Computed values

monoclinic BeSiCO (No. 6) by PBE+D3 (remark: doubtful: it includes the strain energy of another functional's geometry) => energy relative to the I212121 order 111.9 meV/atom